Calculated properties

amorphous SiO2 with 4.1×10¹⁴ OH/cm², reaction OH* + tBuCOOH → O2CtBu* + H2O (tBuCOOH = pivalic acid), supercell area of 1.45 nm² by r²SCAN+rVV10 (remark: this method missed its lab check on barriers; one patch of a glass that a learned potential made; the saddle covers only part of the step; the slab has a lower form) → barrier height measured from the adsorbed state 1.21 eV, saddle-point energy relative to the isolated reactants -0.11 eV